Computed values

ordered Sn0.25Ge0.75 (space group P3m1, No. 156)
functional: PBEsol
V/N: 25.7 Å³ per atom

BiIn3O6 (space group R3, No. 146), neutral In vacancy (V_In) (site 1 of 3), 30 atoms per supercell
functional: PBEsol
average nearest-neighbor outward relaxation at the defect site: 0.231 Å
maximum atomic displacement in the host lattice: 0.436 Å

(1 0 0)-oriented Bi2OSe2 surface (space group P4/nmm, No. 129), 4.0 Å thick film
functional: PBEsol
CBM depth below vacuum: 4.47 eV

(0 0 1)-oriented Ni3Sn2Bi2 surface (space group C2/m, No. 12), 10.4 Å thick film
functional: PBEsol
near-Fermi-level density of states (DOS, window half-width ≈ 0.2 eV): 0.571 states/eV per atom

(1 0 0)-oriented ordered In0.5Ga0.5P surface (space group Pmn21, No. 31), 4.0 Å thick film
functional: PBEsol
CBM depth below vacuum: 3.75 eV

HfTiO4 (space group P-421m), neutral Hf-on-Ti antisite, 24-atom cell
functional: PBE
average nearest-neighbor outward relaxation at the defect site: 0.082 Å
maximum atomic displacement in the host lattice: 0.120 Å

InGaS3 (space group R3c, No. 161)
functional: PBEsol
calculated energy gap between occupied and unoccupied states: 0.062 eV

LuLaTe6 (space group Amm2, No. 38), atomically thin sheet, 2-layer slab
functional: PBE+D3(BJ)
cleavage energy Ecl: 0.41 J/m2

Sr2ZrRuO6 (space group I4/m, No. 87)
functional: MS2
remark: doubtful: it includes the strain energy of another functional's geometry
ΔEf: -2.75 eV atom⁻¹

NbMoReS6, neutral S vacancy (V_S) (next to 2 Nb and 1 Re) in a sheet, 27 atoms per supercell
functional: r2SCAN
thickness excluding van der Waals radii: 3.223 Å
average nearest-neighbor outward relaxation at the defect site: -0.001 Å
maximum atomic displacement in the host lattice: 0.102 Å

Cs2Na2SiO4 (space group P-1, No. 2)
functional: MACE-MPA-0 (machine-learned potential)
Debye temperature derived from elastic moduli: 194.3 K

(1 1 1)-oriented Cs2TeI6 surface (space group Fm-3m, No. 225), 13.4 Å thick film
functional: r2SCAN
surface formation energy: 0.06 J/m2